compound; symmetry; system; theory; remark; result
Mg2GeO4; Pnma; substitutional Li impurity at the Mg site, 4a site at (0, 0, 0); r²SCAN with HSE06 band edges; further charges may be stable; "zero-phonon energy for electron capture at a centre of charge 0 3.69 eV; relaxation energy for electron capture in charge state 0 1.22 eV; average vibrational quantum for electron capture by a centre of charge 0 64 meV; Huang–Rhys factor S (lower bound, electron capture, q = 0) 19.0; classical electron capture barrier for charge state 0 1.25 eV; luminescence peak if a centre of charge 0 captures an electron radiatively 2.47 eV"
Li2ZnSnSe4; Pc; Sn vacancy; r²SCAN with HSE06 band edges; -; "zero-phonon energy for electron capture at a centre of charge +1 1.31 eV; relaxation energy for electron capture in charge state +1 0.65 eV; average vibrational quantum for electron capture by a centre of charge +1 20 meV; Huang–Rhys factor S (lower bound, electron capture, q = +1) 32.6; classical electron capture barrier for charge state +1 0.17 eV; luminescence peak if a centre of charge +1 captures an electron radiatively 0.66 eV"
lutetium hafnium oxide Lu4Hf3O12; P-1; Hf self-interstitial; r²SCAN with HSE06 band edges; -; "ZPL energy for hole capture by the +3 charge state 3.93 eV; lattice relaxation energy for hole capture by the +3 charge state 0.95 eV; average phonon energy ⟨ħω⟩ for hole trapping at a defect of charge +3 61 meV; Huang–Rhys factor (lower bound) for hole capture in the +3 charge state 15.4; classical NMP hole-capture barrier (initial charge state +3) 2.35 eV; peak photon energy emitted if hole capture by the +3 charge state is radiative 2.99 eV"
Sr(NO3)2; Pa-3; interstitial Li; r²SCAN with HSE06 band edges; further charges may be stable; "ZPL energy for hole capture by the 0 charge state 4.26 eV; lattice relaxation energy for hole capture by the 0 charge state 2.11 eV; average phonon energy ⟨ħω⟩ for hole trapping at a defect of charge 0 85 meV; classical NMP hole-capture barrier (initial charge state 0) 0.55 eV; peak photon energy emitted if hole capture by the 0 charge state is radiative 2.16 eV; emission bandwidth at 300 K for hole capture by a center of charge 0 1.03 eV"